formula	space group	case	functional	remark	result
Cs3RbCl4	Pm-3m	-	GGA-PBEsol	-	bulk modulus 15 GPa
Cd$_{2}$SrSb$_{2}$	P$\bar{3}$m1, trigonal	-	PET-MAD-S 1.6 (machine-learned potential)	-	formation energy -0.65 eV/atom
Nb$_{2}$RuZrN$_{4}$	P$\bar{6}$m2, hexagonal	on the lattice of ZrTaNb2N4	GGA-PBEsol	-	mean distance to the nearest neighbour 2.197 Å; mean distance from the Ru site to its 6 nearest neighbours 2.202 Å
rock-salt NaBr	Fm-3m	+3% biaxial strain in the (111) plane	r²SCAN	-	energy relative to the unstrained cell 5.400 meV/atom; mean in-plane stress, positive in tension 1.053 GPa
HfSnC2	P-4m2	-	vdW-DF-cx	-	bulk modulus 136 GPa
Au$_{3}$Mo	Fm$\bar{3}$m, cubic	-	WC	not the ground state	net magnetic moment 0.16 μB/atom
GaBP$_{2}$	P$\bar{4}$m2, tetragonal	-1.5% biaxial strain in the (001) plane	rSCAN	-	energy relative to the unstrained cell 5.386 meV/atom; mean in-plane stress, positive in tension -3.670 GPa
MoNbTiC$_{2}$	R3m, rhombohedral	-	vdW-DF-cx	-	density of states within about 0.2 eV of the Fermi level 0.351 states/eV per atom